Computed values

Within LDA, Hg2Ge2PAs3 in Pc, monoclinic (remark: doubtful: it includes the strain energy of another functional's geometry) is found to have a formation energy of 0.0 eV per atom.
As measured, MnAlGe (Cu2Sb type, P4/nmm) has an ordered moment of 1.7 μB (for Mn, M(I) site). manganese aluminum germanide in Pmmn, orthorhombic (spins up-up-down-down) was studied in HISS, where its electronic density of states near the Fermi level (within about 0.4 eV) equals 0.201 states/eV per atom and its largest local magnetic moment (spin contribution) equals 3.473 Bohr magnetons.
BaCaSeTe in Cm, monoclinic was studied in PBEsol, where its CBM effective mass equals 0.36 m_0.
PbBi2S4 in R-3m, rhombohedral (-3% biaxial strain in the (0001) plane) was studied in vdW-DF-C09, where its elastic strain energy equals 13.96 meV/atom and its average in-plane stress (tensile positive) equals -3.002 GPa.
In6GaAs7 in R3, rhombohedral was studied in HSE06, where its CBM effective mass equals 0.03 m_0.
In4N3P in Cm, monoclinic was studied in PET-MAD-S 1.6 (machine-learned potential), where its energy difference ΔE with respect to the Pm ordered configuration equals -4.699 meV/atom.
In3Al3As4P2 in Cm (at 1.5 GPa) was studied in GW (G0W0 from r²SCAN), where its calculated band-gap energy equals 1.8 eV.
Within PET-OMat-S (machine-learned potential), InAu2Sb in P21/m, monoclinic is found to have a wavenumber of the lowest-lying optical phonon at the Brillouin zone centre (negative if imaginary) of 36.53 cm-1.
Pb5Sn2Te7 in Immm, orthorhombic (Immm order with 29% unlike pairs) was studied in HSE06, where its calculated direct band gap equals 0.843 eV.
Within LDA, Sc3As2Se in C2/m, monoclinic (C2/m order) (remark: doubtful: it includes the strain energy of another functional's geometry) is found to have a formation energy of -1.6 eV per atom.
Within PBEsol, Mg3CdHf4Pd6 in Pm, monoclinic (remark: doubtful: the average over energy may be far from the value at the Fermi level itself, and can even change the other way) is found to have an electronic density of states near the Fermi level (within about 0.4 eV) of 0.645 states/eV per atom.
C10H9N3 in P-1 (at 0.5 GPa) was studied in rVV10, where its hole effective mass (harmonic mean over directions) equals 3.244 m_0.